crystal & space group & case & theory & net magnetic moment μ [μB per atom] \\
\hline
CoCuAl2 & P4/mmm & (110) surface, 4.0 Å film & DFT-PBEsol & 0.15 \\